Simulation summary

formula, symmetry, case, functional, result
BaSrMgGa2Sb4, Cm, on the lattice of BaSrMgGa2As4, mBEEF, DOS near EF (about ±0.2 eV) 0.330 states/eV per atom
Ti2GaN, P63/mmc, +0.8% uniaxial strain along [1-100], PBEsol+DMFT, largest local d moment surviving at long times in the paramagnet 0.105 Bohr magnetons; maximum equal-time d-shell moment 1.549 Bohr magnetons; effective mass enhancement 1.176